When Nb₂V₄InSn (#123) is calculated with DFT-PBEsol, the mass density is 8.09 g cm⁻³, the formation energy ΔEcp relative to the most competing phases is 106 meV atom⁻¹ and the DOS at EF is 0.85 per eV per atom.
We ran r²SCAN+U+rVV10 on VSbO₄Se (#1) and found that its mass density is 5.39 g cm⁻³ and its formation energy ΔEcp relative to the most competing phases is 50 meV atom⁻¹.
When CaMn₂GeN₄ (#14) is calculated with DFT-r2SCAN, the mass density is 5.11 g cm⁻³, the formation energy ΔEcp relative to the most competing phases is 170 meV atom⁻¹ and the cohesive energy is 4.47 eV per atom.
We ran r²SCAN+rVV10 on MgGe2Bi2 (P3) and found that its mass density is 6.91 g cm⁻³, its formation energy ΔEcp relative to the most competing phases is 90 meV atom⁻¹, its cohesive energy is 3.02 eV per atom and its DOS at EF is 0.13 per eV per atom.
We ran DFT-r2SCAN on Nb₂Se (#12) and found that its mass density is 7.81 g cm⁻³, its formation energy ΔEcp relative to the most competing phases is -21 meV atom⁻¹, its cohesive energy is 5.75 eV per atom and its DOS at EF is 0.53 per eV per atom.
We ran r²SCAN+rVV10 on Y2ZrGeSe6 (R-3m) and found that its mass density is 5.14 g cm⁻³, its formation energy ΔEcp relative to the most competing phases is 105 meV atom⁻¹ and its cohesive energy is 5.00 eV per atom.
We ran DFT-r2SCAN on Sc₄Mn₂CH (#227) and found that its mass density is 3.90 g cm⁻³, its formation energy ΔEcp relative to the most competing phases is 202 meV atom⁻¹, its cohesive energy is 4.27 eV per atom and its DOS at EF is 0.58 per eV per atom.
When ScNi₃H (#194) is calculated with DFT-r2SCAN, the mass density is 7.05 g cm⁻³, the formation energy ΔEcp relative to the most competing phases is 1 meV atom⁻¹, the cohesive energy is 4.46 eV per atom and the DOS at EF is 0.20 per eV per atom.
When Fe₂IrBe (#216) is calculated with DFT-r2SCAN, the mass density is 11.15 g cm⁻³, the cohesive energy is 5.27 eV per atom and the DOS at EF is 0.516 per eV per atom.
When CrGe₂O₆ (#136) is calculated with r²SCAN+U, the mass density is 5.78 g cm⁻³ and the formation energy ΔEcp relative to the most competing phases is 27 meV atom⁻¹.
When Ca3SbP (R3c) is calculated with DFT-r2SCAN, the mass density is 2.88 g cm⁻³, the formation energy ΔEcp relative to the most competing phases is 36 meV atom⁻¹ and the cohesive energy is 3.69 eV per atom.
When Nb₃MnP₄ (#194) is calculated with r²SCAN+rVV10, the mass density is 6.10 g cm⁻³, the formation energy ΔEcp relative to the most competing phases is 11 meV atom⁻¹, the cohesive energy is 5.73 eV per atom and the DOS at EF is 0.31 per eV per atom.